Relaxed structures from a DFT study of Fe on Ga's site at the Ga core of the 30° Shockley partial in GaSb (F-43m)

They can include metastable forms and reference structures, such as a clean host or a free molecule. Learned potentials proposed many of the starting structures, and made any amorphous part.

The defect in the dipole's cell (FeGa287Sb288, net moment 5 μB), relaxed in r2SCAN:
576
Lattice="23.1983 -21.2788 1.0439 21.9976 21.2788 -0.9209 0 0 17.3492" pbc="T T T"
Sb 13.515 10.188 -0.396
Ga 16.039 11.067 -0.259
Ga 31.076 11.062 -0.312
Sb 18.605 6.641 -0.201
Sb 26.13 6.622 -0.165
Ga 21.116 7.513 -0.165
Ga 28.626 7.501 -0.221
Sb 21.086 10.168 -0.178
Sb 28.593 10.152 -0.226
Ga 23.594 11.046 -0.171
Sb 16.065 13.736 -0.234
Ga 26.093 14.586 -0.163
Ga 18.672 3.987 -0.129
Ga 26.203 3.969 -0.107
Sb 23.593 13.702 -0.132
Ga 18.593 14.599 -0.146
Sb 26.121 17.243 -0.082
Ga 23.829 0.432 0.049
Sb 18.667 17.256 -0.046
Ga 21.187 18.156 -0.023
Sb 14.019 -0.481 0.148
Ga 16.462 0.452 0.056
Ga 14.036 -3.144 0.304
Ga 29.07 -3.097 0.257
Sb 34.237 -3.872 0.422
Ga 11.61 -6.829 0.502
Ga 34.212 -6.557 0.525
Sb 11.628 -4.216 0.509
Sb 9.079 -7.585 0.642
Ga 6.609 -3.132 0.774
Ga 36.79 -3.036 0.92
Sb 6.651 -0.453 0.935
Ga 4.215 0.481 1.048
Sb 44.599 -0.456 1.184
Ga 42.123 0.451 1.253
Sb 4.568 3.122 1.306
Sb 36.943 -0.389 1.407
Ga 7.123 3.99 1.375
Sb 7.18 6.652 1.477
Ga 37.318 4.061 1.633
Sb 37.355 6.697 1.664
Ga 9.717 7.503 1.689
Ga 12.256 11.102 1.747
Sb 12.361 3.047 1.829
Sb 34.835 3.219 1.831
Ga 32.362 7.561 1.801
Sb 32.342 10.2 1.828
Ga 14.867 3.98 1.946
Sb 14.811 6.64 1.858
Sb 29.889 6.631 1.937
Sb 17.309 10.185 1.926
Sb 10.368 -0.675 2.005
Ga 29.95 3.975 2.004
Sb 22.374 6.625 2.013
Ga 17.328 7.524 1.95
Ga 24.876 7.503 2.005
Sb 24.843 10.157 1.994
Ga 27.342 11.035 1.952
Ga 19.827 11.055 1.987
Sb 19.84 13.713 2.026
Sb 27.332 13.686 1.986
Ga 22.351 14.596 2.047
Sb 32.523 -0.436 2.131
Sb 19.942 3.094 2.064
Sb 27.465 3.086 2.064
Ga 22.444 3.972 2.075
Sb 22.404 17.253 2.14
Ga 24.91 18.151 2.115
Sb 25.132 -0.454 2.208
Ga 20.096 0.445 2.239
Ga 27.624 0.433 2.165
Sb 17.61 -0.448 2.286
Ga 12.736 0.439 2.261
Sb 20.266 -18.163 2.388
Ga 22.769 -17.264 2.352
Sb 22.834 -14.609 2.431
Ga 25.345 -13.723 2.441
Ga 22.83 -6.639 2.437
Sb 22.771 -3.986 2.367
Ga 17.753 -3.101 2.393
Ga 25.274 -3.106 2.369
Ga 17.85 -13.706 2.498
Sb 17.854 -11.057 2.522
Sb 25.369 -11.065 2.471
Ga 20.351 -10.175 2.473
Ga 27.884 -10.185 2.516
Sb 20.329 -7.522 2.455
Sb 27.877 -7.526 2.489
Ga 15.314 -6.662 2.536
Sb 15.272 -4.007 2.482
Sb 30.356 -3.979 2.47
Ga 32.868 -3.054 2.519
Ga 30.393 -6.639 2.569
Ga 10.337 -3.264 2.616
Sb 32.942 -11.095 2.681
Ga 12.85 -10.223 2.663
Sb 12.835 -7.581 2.695
Sb 35.477 -7.497 2.731
Ga 34.816 0.703 2.66
Ga 7.826 -6.716 2.828
Sb 7.842 -4.073 2.888
Ga 38.01 -6.649 2.975
Ga 8.112 0.452 2.995
Sb 38.069 -3.988 3.073
Ga 40.617 -3.125 3.172
Sb 3.051 -0.459 3.221
Ga 0.578 0.457 3.289
Sb 40.892 -0.471 3.405
Ga 38.426 0.395 3.508
Sb 8.433 3.068 3.529
Sb 38.542 3.086 3.74
Ga 10.999 3.886 3.921
Sb 10.995 6.576 3.89
Ga 36.112 7.56 3.852
Sb 13.515 10.182 3.945
Ga 33.628 4.169 3.99
Sb 33.591 6.776 3.983
Ga 13.514 7.504 4.001
Ga 31.095 11.051 4.024
Sb 18.597 6.635 4.136
Ga 28.637 7.514 4.112
Sb 28.599 10.165 4.11
Ga 16.038 11.063 4.085
Sb 16.059 13.729 4.115
Sb 16.151 3.093 4.158
Sb 31.211 3.089 4.158
Ga 18.665 3.978 4.211
Ga 26.206 3.969 4.228
Sb 26.142 6.623 4.17
Ga 21.11 7.51 4.174
Sb 21.086 10.167 4.158
Ga 23.594 11.048 4.166
Sb 23.603 13.707 4.203
Ga 18.584 14.597 4.199
Ga 26.108 14.593 4.173
Ga 31.279 0.407 4.311
Sb 23.714 3.087 4.254
Sb 18.641 17.254 4.301
Sb 26.157 17.252 4.252
Ga 21.159 18.152 4.322
Sb 28.807 -0.456 4.389
Sb 21.394 -0.449 4.394
Ga 16.293 0.448 4.425
Ga 23.88 0.437 4.37
Sb 24 -18.159 4.515
Ga 26.522 -17.26 4.528
Ga 21.508 -3.101 4.525
Sb 13.792 -0.476 4.543
Ga 19.023 -17.269 4.576
Sb 19.084 -14.612 4.647
Sb 26.596 -14.604 4.614
Ga 21.584 -13.723 4.609
Sb 21.599 -11.066 4.639
Ga 24.105 -10.182 4.636
Sb 24.088 -7.526 4.616
Ga 19.075 -6.643 4.625
Ga 26.598 -6.65 4.642
Sb 19.018 -3.991 4.559
Sb 26.544 -3.995 4.562
Ga 14.009 -3.125 4.645
Ga 29.051 -3.1 4.602
Ga 29.119 -13.723 4.679
Sb 29.156 -11.059 4.7
Ga 16.605 -10.181 4.702
Sb 16.583 -7.532 4.69
Sb 14.12 -11.086 4.799
Ga 31.682 -10.177 4.822
Sb 31.697 -7.5 4.764
Ga 11.548 -6.654 4.849
Sb 34.246 -3.879 4.763
Ga 34.219 -6.565 4.862
Sb 11.523 -3.983 4.862
Sb 9.073 -7.579 4.98
Ga 6.668 -3.145 5.105
Ga 36.812 -3.077 5.245
Sb 6.916 -0.478 5.212
Ga 34.899 0.699 5.173
Ga 4.416 0.453 5.339
Sb 44.512 -0.458 5.556
Ga 42.035 0.45 5.639
Sb 4.595 3.11 5.633
Sb 37.183 -0.461 5.693
Ga 7.137 3.981 5.693
Sb 7.191 6.646 5.802
Ga 37.345 4.058 5.925
Sb 37.365 6.696 5.996
Ga 9.723 7.501 6.019
Sb 34.876 3.196 6.079
Ga 12.255 11.101 6.085
Sb 12.321 3.027 6.186
Sb 14.798 6.622 6.202
Ga 32.355 7.57 6.187
Sb 32.341 10.207 6.189
Ga 14.847 3.955 6.291
Ga 29.94 3.981 6.305
Sb 22.377 6.626 6.348
Sb 29.882 6.636 6.277
Ga 17.32 7.509 6.29
Ga 24.879 7.502 6.337
Sb 17.307 10.171 6.263
Sb 24.842 10.155 6.33
Ga 19.826 11.047 6.324
Ga 27.341 11.03 6.291
Sb 27.326 13.68 6.33
Sb 32.747 -0.379 6.413
Sb 19.948 3.095 6.399
Sb 27.457 3.087 6.405
Ga 22.449 3.972 6.411
Sb 19.844 13.705 6.36
Ga 22.355 14.594 6.38
Ga 24.916 18.156 6.44
Ga 20.123 0.445 6.535
Ga 27.576 0.433 6.55
Sb 22.408 17.252 6.467
Sb 17.644 -0.453 6.557
Sb 25.096 -0.457 6.574
Sb 20.248 -18.164 6.731
Ga 22.756 -17.264 6.695
Sb 22.764 -3.988 6.709
Ga 17.756 -3.106 6.717
Ga 25.264 -3.109 6.709
Sb 22.827 -14.608 6.772
Ga 17.856 -13.705 6.831
Ga 25.338 -13.716 6.781
Sb 25.369 -11.059 6.808
Ga 20.352 -10.175 6.814
Sb 20.325 -7.522 6.799
Sb 27.886 -7.517 6.825
Ga 22.826 -6.642 6.779
Sb 15.276 -4.012 6.801
Sb 30.375 -3.958 6.802
Ga 32.89 -3.015 6.848
Ga 12.568 0.422 6.762
Sb 17.854 -11.056 6.863
Ga 27.886 -10.178 6.856
Ga 15.32 -6.665 6.861
Ga 30.405 -6.623 6.903
Sb 32.942 -11.098 7.017
Ga 12.85 -10.226 6.966
Sb 12.839 -7.586 6.96
Sb 35.47 -7.499 7.076
Ga 10.307 -3.26 7.141
Ga 7.82 -6.728 7.173
Ga 38.001 -6.65 7.325
Sb 7.818 -4.088 7.262
Sb 38.044 -3.988 7.438
Ga 40.587 -3.117 7.522
Sb 3.106 -0.452 7.483
Ga 7.938 0.478 7.5
Ga 0.63 0.456 7.567
Sb 10.29 -0.668 7.752
Sb 40.769 -0.454 7.799
Ga 38.283 0.48 7.948
Sb 8.394 3.091 7.886
Sb 38.512 3.139 8.092
Sb 10.984 6.583 8.232
Ga 36.111 7.56 8.187
Ga 10.977 3.897 8.271
Ga 33.644 4.001 8.303
Sb 33.627 6.659 8.309
Ga 13.508 7.505 8.34
Sb 13.514 10.182 8.283
Sb 28.593 10.152 8.449
Ga 16.04 11.052 8.423
Ga 31.076 11.061 8.365
Sb 16.07 13.716 8.445
Sb 16.17 3.089 8.494
Sb 31.176 3.116 8.485
Ga 18.672 3.987 8.546
Sb 18.604 6.641 8.475
Sb 26.13 6.622 8.51
Ga 21.116 7.513 8.51
Ga 28.625 7.501 8.454
Sb 21.086 10.168 8.497
Ga 23.593 11.046 8.503
Sb 23.593 13.702 8.543
Ga 18.592 14.596 8.53
Ga 26.093 14.586 8.512
Ga 31.41 0.474 8.562
Sb 23.709 3.084 8.594
Ga 26.203 3.969 8.568
Sb 26.12 17.242 8.593
Sb 18.65 17.253 8.627
Sb 21.339 -0.449 8.744
Sb 28.914 -0.447 8.688
Ga 23.829 0.431 8.724
Ga 16.462 0.452 8.731
Ga 21.175 18.154 8.655
Sb 24.01 -18.161 8.843
Sb 14.019 -0.481 8.823
Ga 19.018 -17.269 8.922
Ga 26.531 -17.264 8.852
Sb 26.6 -14.607 8.942
Ga 21.58 -13.723 8.95
Sb 19.002 -3.988 8.899
Sb 26.548 -3.987 8.895
Ga 21.496 -3.101 8.864
Ga 29.056 -3.098 8.928
Sb 19.079 -14.612 8.988
Ga 29.126 -13.735 9.009
Sb 21.601 -11.066 8.977
Sb 29.157 -11.068 9.034
Ga 16.593 -10.186 9.041
Ga 24.107 -10.181 8.975
Sb 16.566 -7.534 9.032
Sb 24.094 -7.525 8.952
Ga 19.06 -6.642 8.965
Ga 26.604 -6.644 8.976
Ga 14.037 -3.144 8.979
Sb 14.097 -11.069 9.136
Sb 31.691 -7.503 9.102
Sb 34.226 -3.875 9.107
Ga 31.68 -10.18 9.157
Ga 11.61 -6.829 9.177
Ga 34.21 -6.561 9.206
Sb 11.628 -4.215 9.184
Sb 9.079 -7.585 9.318
Ga 6.608 -3.132 9.449
Ga 36.779 -3.047 9.612
Sb 6.651 -0.454 9.61
Ga 4.214 0.48 9.723
Sb 44.595 -0.459 9.861
Ga 42.117 0.444 9.927
Sb 4.567 3.122 9.981
Ga 7.123 3.99 10.049
Sb 36.951 -0.404 10.091
Sb 7.18 6.651 10.152
Ga 37.318 4.045 10.306
Sb 37.356 6.686 10.338
Ga 9.716 7.502 10.363
Ga 12.254 11.103 10.423
Sb 12.36 3.046 10.504
Sb 34.836 3.202 10.504
Sb 14.811 6.639 10.534
Ga 32.364 7.556 10.479
Sb 32.343 10.197 10.505
Ga 14.867 3.979 10.621
Sb 29.888 6.632 10.613
Ga 17.329 7.521 10.628
Sb 17.31 10.181 10.607
Ga 27.342 11.034 10.626
Sb 10.368 -0.675 10.678
Sb 19.942 3.093 10.739
Sb 27.465 3.086 10.739
Ga 22.444 3.971 10.75
Ga 29.95 3.977 10.68
Sb 22.374 6.625 10.688
Ga 24.876 7.503 10.68
Sb 24.843 10.157 10.669
Ga 19.827 11.055 10.663
Sb 19.839 13.713 10.704
Sb 27.332 13.686 10.661
Ga 22.35 14.595 10.722
Sb 32.529 -0.444 10.809
Ga 27.624 0.432 10.841
Sb 22.402 17.252 10.813
Ga 24.908 18.151 10.789
Sb 25.132 -0.455 10.883
Ga 12.736 0.439 10.936
Ga 20.096 0.444 10.914
Ga 22.765 -17.267 11.027
Sb 22.768 -3.987 11.042
Ga 25.271 -3.106 11.045
Sb 17.609 -0.449 10.961
Sb 20.262 -18.169 11.063
Sb 22.832 -14.612 11.106
Ga 25.342 -13.726 11.116
Sb 25.366 -11.069 11.146
Ga 20.35 -10.177 11.148
Sb 20.328 -7.524 11.13
Ga 22.829 -6.641 11.112
Sb 30.336 -3.985 11.137
Ga 17.753 -3.102 11.068
Ga 17.848 -13.711 11.173
Sb 17.852 -11.061 11.197
Ga 27.881 -10.189 11.19
Sb 27.871 -7.531 11.162
Ga 15.314 -6.662 11.211
Ga 30.386 -6.643 11.242
Sb 15.273 -4.008 11.156
Ga 32.842 -3.07 11.201
Ga 12.85 -10.224 11.338
Ga 10.337 -3.264 11.29
Ga 34.827 0.687 11.346
Sb 32.94 -11.096 11.355
Sb 12.835 -7.581 11.37
Sb 35.475 -7.496 11.41
Ga 7.826 -6.716 11.503
Ga 38.011 -6.645 11.64
Sb 7.842 -4.073 11.562
Ga 8.112 0.453 11.668
Sb 38.027 -3.988 11.795
Ga 40.592 -3.136 11.85
Sb 3.051 -0.459 11.896
Ga 0.578 0.455 11.963
Sb 40.892 -0.482 12.084
Ga 38.423 0.376 12.202
Sb 8.433 3.069 12.204
Sb 38.539 3.074 12.42
Ga 36.113 7.555 12.525
Ga 10.999 3.887 12.596
Sb 10.995 6.578 12.565
Sb 13.516 10.186 12.62
Ga 33.634 4.153 12.666
Sb 33.594 6.764 12.659
Ga 13.515 7.506 12.676
Ga 31.094 11.051 12.698
Sb 16.151 3.092 12.833
Sb 31.21 3.088 12.833
Sb 18.598 6.633 12.813
Sb 26.141 6.623 12.845
Ga 21.11 7.51 12.848
Ga 28.636 7.514 12.787
Sb 21.087 10.167 12.833
Sb 28.599 10.165 12.785
Ga 23.594 11.048 12.841
Ga 16.037 11.071 12.762
Sb 16.054 13.739 12.79
Ga 26.108 14.592 12.847
Sb 23.714 3.087 12.929
Ga 18.666 3.977 12.887
Ga 26.206 3.968 12.903
Sb 23.604 13.706 12.878
Ga 18.58 14.601 12.875
Sb 26.158 17.252 12.925
Ga 23.88 0.436 13.044
Ga 31.281 0.407 12.983
Sb 18.636 17.258 12.977
Ga 21.158 18.152 12.995
Sb 28.81 -0.458 13.064
Sb 21.393 -0.449 13.068
Ga 16.293 0.447 13.1
Sb 24 -18.161 13.189
Ga 26.521 -17.261 13.202
Sb 19.018 -3.991 13.234
Sb 26.542 -3.996 13.237
Ga 21.509 -3.102 13.201
Sb 13.792 -0.476 13.218
Ga 19.02 -17.275 13.252
Sb 19.082 -14.616 13.322
Sb 26.595 -14.605 13.288
Ga 21.582 -13.725 13.284
Sb 21.598 -11.067 13.314
Ga 24.104 -10.183 13.311
Sb 24.087 -7.527 13.291
Ga 26.597 -6.651 13.316
Ga 19.075 -6.644 13.3
Ga 14.01 -3.126 13.32
Ga 29.05 -3.104 13.276
Ga 29.118 -13.725 13.353
Sb 29.154 -11.061 13.374
Ga 16.604 -10.183 13.377
Sb 16.582 -7.534 13.365
Sb 31.69 -7.505 13.435
Sb 34.263 -3.868 13.398
Sb 14.119 -11.09 13.472
Ga 31.68 -10.18 13.496
Ga 11.547 -6.654 13.523
Ga 34.202 -6.55 13.531
Sb 11.523 -3.983 13.537
Sb 9.073 -7.579 13.654
Ga 6.669 -3.144 13.779
Fe 36.768 -3.068 13.921
Sb 6.917 -0.477 13.886
Ga 34.92 0.677 13.863
Ga 4.418 0.453 14.013
Sb 44.513 -0.459 14.232
Ga 42.035 0.447 14.316
Sb 4.596 3.111 14.307
Sb 37.202 -0.521 14.404
Ga 7.138 3.983 14.368
Sb 7.192 6.647 14.476
Ga 37.346 4.056 14.6
Sb 37.365 6.694 14.67
Ga 9.724 7.505 14.694
Sb 34.881 3.183 14.761
Ga 12.256 11.114 14.758
Sb 12.321 3.028 14.861
Sb 14.798 6.623 14.876
Ga 32.356 7.568 14.859
Sb 17.307 10.174 14.938
Sb 32.341 10.205 14.862
Ga 14.847 3.955 14.966
Ga 29.941 3.98 14.98
Sb 22.377 6.625 15.022
Sb 29.881 6.635 14.951
Ga 17.319 7.512 14.965
Ga 24.879 7.502 15.012
Sb 24.842 10.155 15.005
Ga 19.826 11.049 14.998
Ga 27.341 11.03 14.966
Sb 19.844 13.707 15.034
Sb 27.326 13.681 15.005
Sb 32.749 -0.385 15.083
Sb 19.948 3.094 15.074
Sb 27.457 3.086 15.079
Ga 22.449 3.972 15.086
Ga 22.355 14.594 15.054
Sb 22.412 17.252 15.138
Ga 24.919 18.157 15.112
Sb 17.643 -0.454 15.231
Sb 25.096 -0.458 15.249
Ga 20.123 0.444 15.21
Ga 27.576 0.432 15.222
Sb 20.25 -18.166 15.405
Ga 22.757 -17.264 15.369
Sb 22.828 -14.608 15.446
Sb 22.765 -3.988 15.385
Ga 17.756 -3.106 15.392
Ga 25.267 -3.109 15.386
Ga 12.568 0.422 15.437
Ga 17.855 -13.705 15.505
Ga 25.338 -13.716 15.456
Sb 17.855 -11.056 15.537
Sb 25.369 -11.058 15.483
Ga 20.352 -10.175 15.488
Ga 27.886 -10.178 15.531
Sb 20.325 -7.522 15.473
Sb 27.885 -7.517 15.5
Ga 15.32 -6.666 15.536
Ga 22.826 -6.642 15.454
Sb 15.276 -4.012 15.476
Sb 30.38 -3.96 15.474
Ga 32.904 -3.026 15.499
Ga 12.85 -10.227 15.639
Sb 12.839 -7.586 15.634
Ga 30.405 -6.624 15.577
Sb 32.945 -11.093 15.691
Sb 35.471 -7.484 15.74
Ga 7.82 -6.727 15.847
Ga 10.307 -3.26 15.815
Sb 7.818 -4.087 15.936
Ga 37.998 -6.609 15.991
Sb 38.047 -3.93 16.072
Ga 40.598 -3.111 16.207
Sb 3.109 -0.452 16.156
Ga 0.633 0.458 16.241
Ga 7.939 0.479 16.174
Sb 10.291 -0.668 16.427
Sb 40.769 -0.447 16.478
Ga 38.283 0.51 16.619
Sb 8.394 3.092 16.56
Sb 38.518 3.158 16.772
Ga 10.978 3.899 16.945
Sb 10.985 6.585 16.906
Ga 36.11 7.562 16.859
Ga 33.644 4.005 16.977
Sb 33.627 6.662 16.982
Ga 13.509 7.509 17.013
Ga 31.408 0.471 17.227
Sb 16.17 3.09 17.168
Sb 31.179 3.115 17.158
Sb 23.709 3.084 17.269
Sb 21.339 -0.449 17.419
Sb 28.913 -0.448 17.361
Sb 24.012 -18.16 17.516
Ga 26.533 -17.262 17.526
Ga 21.496 -3.101 17.54
Ga 19.026 -17.261 17.595
Sb 26.601 -14.605 17.616
Ga 21.583 -13.719 17.624
Ga 24.109 -10.178 17.65
Sb 24.096 -7.522 17.627
Ga 19.061 -6.642 17.64
Sb 19.002 -3.987 17.574
Sb 26.557 -3.986 17.571
Sb 19.082 -14.605 17.663
Ga 29.127 -13.733 17.683
Sb 21.604 -11.063 17.652
Sb 29.158 -11.066 17.709
Ga 16.593 -10.186 17.715
Sb 16.566 -7.533 17.706
Ga 26.607 -6.642 17.652
Sb 14.096 -11.067 17.81
Ga 31.682 -10.178 17.831
Sb 31.694 -7.5 17.777
